zircon-type ZrSiO4, N_O, N↑ − N↓ equivalent to 0 μB at q = +5 and 1 μB at q = +4, higher-lying local minimum at q = +4 | HISS (remark: it has rearranged away from the named sites; the same atoms are lower as another defect; an unsure charge correction; one vibration describes it poorly; such values missed their lab check) | S (q = +5, from the q = +4 geometry): 55 | effective phonon frequency ħΩ for charge state +5 in the +5/+4 configuration coordinate diagram: 69 meV | S (q = +4, from the q = +5 geometry): 8.1 | effective phonon frequency ħΩ for charge state +4 in the +5/+4 configuration coordinate diagram: 63 meV | emission linewidth at 0 K for electron capture by the +5 charge state: 0.41 eV
IGZO (P2/m), Ga_Zn–O_i complex, cation-ordered cell, M = 0 μB at charge +1, M = 1 μB at charge 0, metastable structure in charge state +1 | hybrid DFT (HSE06) (remark: a lower electronic state was found; one charge is never the lowest (negative U); the pair isn't bound at some charges; one vibration describes it poorly; from an extrapolated curve; such values missed their lab check) | S (q = 0, from the q = +1 geometry): 130
α-quartz silica, P_Si–V_Si complex, μ_tot(q = -1) = 0 μB, μ_tot(q = -2) = 1 μB | HISS (remark: a lower electronic state was found; one charge is never the lowest (negative U); one vibration describes it poorly; such values missed their lab check) | S (q = -1, from the q = -2 geometry): 120 | effective phonon frequency ħΩ for charge state -1 in the -1/-2 configuration coordinate diagram: 37 meV | effective phonon frequency ħΩ for charge state -2 in the -1/-2 configuration coordinate diagram: 18 meV
zinc-blende GaAs (F-43m), O on As's site next to interstitial H, net spin 0 μB at charge +2 and 1 μB at charge +1 | hybrid DFT (HSE06) (remark: one charge is never the lowest (negative U); one vibration describes it poorly; such values missed their lab check) | S (q = +2, from the q = +1 geometry): 22 | effective phonon frequency ħΩ for charge state +2 in the +2/+1 configuration coordinate diagram: 26 meV | S (q = +1, from the q = +2 geometry): 19 | effective phonon frequency ħΩ for charge state +1 in the +2/+1 configuration coordinate diagram: 27 meV | emission linewidth at 0 K for electron capture by the +2 charge state: 0.10 eV
sinoite (disilicon dinitride oxide), Ge_Si, μ_tot(q = -1) = 1 μB, μ_tot(q = -2) = 0 μB | HISS (remark: one charge is never the lowest (negative U); it has rearranged away from the named sites; the same atoms are lower as another defect; one vibration describes it poorly; such values missed their lab check) | S (q = -1, from the q = -2 geometry): 66 | effective phonon frequency ħΩ for charge state -1 in the -1/-2 configuration coordinate diagram: 33 meV | S (q = -2, from the q = -1 geometry): 77 | effective phonon frequency ħΩ for charge state -2 in the -1/-2 configuration coordinate diagram: 26 meV | photoluminescence linewidth at 0 K for recombination of a valence-band hole with the defect in charge state -2: 0.52 eV
wurtzite beryllium oxide (P63mc), B_Be, μ_tot(q = -1) = 0 μB, μ_tot(q = -2) = 1 μB | DD-r²SCAN (remark: it has rearranged away from the named sites; one charge is never the lowest (negative U); one vibration describes it poorly; such values missed their lab check) | S (q = -1, from the q = -2 geometry): 41 | effective phonon frequency ħΩ for charge state -1 in the -1/-2 configuration coordinate diagram: 61 meV | effective phonon frequency ħΩ for charge state -2 in the -1/-2 configuration coordinate diagram: 55 meV | photoluminescence linewidth at 0 K for recombination of a valence-band hole with the defect in charge state -2: 0.75 eV
wurtzite aluminum nitride (P63mc), As_Al, μ_tot(q = +1) = 1 μB, μ_tot(q = 0) = 0 μB | DFT (r2SCAN) (remark: one charge is never the lowest (negative U); one vibration describes it poorly; such values missed their lab check) | S (q = +1, from the q = 0 geometry): 31 | effective phonon frequency ħΩ for charge state +1 in the +1/0 configuration coordinate diagram: 41 meV | S (q = 0, from the q = +1 geometry): 26 | effective phonon frequency ħΩ for charge state 0 in the +1/0 configuration coordinate diagram: 45 meV | emission linewidth at 0 K for electron capture by the +1 charge state: 0.40 eV | photoluminescence linewidth at 0 K for recombination of a valence-band hole with the defect in charge state 0: 0.51 eV
monoclinic zirconia (P21/c), Pd_Zr, μ_tot(q = -3) = 1 μB, μ_tot(q = -4) = 0 μB | DFT (r2SCAN) (remark: it has rearranged away from the named sites; a lower electronic state was found; one vibration describes it poorly; such values missed their lab check) | S (q = -3, from the q = -4 geometry): 73 | effective phonon frequency ħΩ for charge state -3 in the -3/-4 configuration coordinate diagram: 21 meV | S (q = -4, from the q = -3 geometry): 54 | effective phonon frequency ħΩ for charge state -4 in the -3/-4 configuration coordinate diagram: 22 meV
B4 zinc oxide, Se_O, μ_tot(q = +2) = 0 μB, μ_tot(q = +1) = 1 μB | DD-r²SCAN (remark: one vibration describes it poorly; from an extrapolated curve; such values missed their lab check) | S (q = +2, from the q = +1 geometry): 32 | S (q = +1, from the q = +2 geometry): 82
cubic yttrium oxide, Ge_Y, Y site with O coordination number 6 and average bond distance 2.28 Å, supercell moment 0 μB for charge +1, 1 μB for charge 0 | hybrid DFT (HSE06) (remark: one charge is never the lowest (negative U); one vibration describes it poorly; such values missed their lab check) | S (q = +1, from the q = 0 geometry): 38 | effective phonon frequency ħΩ for charge state +1 in the +1/0 configuration coordinate diagram: 65 meV | effective phonon frequency ħΩ for charge state 0 in the +1/0 configuration coordinate diagram: 26 meV
cuprous oxide (Pn-3m), H_i, N↑ − N↓ equivalent to 1 μB at q = 0 and 0 μB at q = -1, higher-lying local minimum at q = 0 | HISS (remark: one vibration describes it poorly; such values missed their lab check) | S (q = 0, from the q = -1 geometry): 27 | effective phonon frequency ħΩ for charge state 0 in the 0/-1 configuration coordinate diagram: 17 meV | S (q = -1, from the q = 0 geometry): 20 | effective phonon frequency ħΩ for charge state -1 in the 0/-1 configuration coordinate diagram: 17 meV | emission linewidth at 0 K for electron capture by the 0 charge state: 0.15 eV | photoluminescence linewidth at 0 K for recombination of a valence-band hole with the defect in charge state -1: 0.16 eV
bixbyite indium oxide, Se_O, μ_tot(q = +6) = 0 μB, μ_tot(q = +5) = 1 μB | DD-r²SCAN (remark: it has rearranged away from the named sites; one charge is never the lowest (negative U); an unsure charge correction; one vibration describes it poorly; from an extrapolated curve; such values missed their lab check) | S (q = +5, from the q = +6 geometry): 69